Calculated properties

Q: What does HSE06 hybrid DFT give for the (530)[001] symmetric tilt CSL boundary (Σ = 17) in diamond-lattice Ge (remark: not checked against measurements)?
A: The EGB is 0.562 J m⁻².